DFT results

RaSr2Se3 in #164 ((11-20) biaxial strain, ε = -1%) was studied in r²SCAN, where its lattice constant a equals 4.536 Å, its lattice constant c equals 11.13 Å, its density equals 5.298 g/cm³, its mean distance to the nearest neighbour equals 3.169 Å, its shortest distance from Se to its first shell of neighbours equals 3.136 Å and its longest distance from Se to its first shell of neighbours equals 3.353 Å.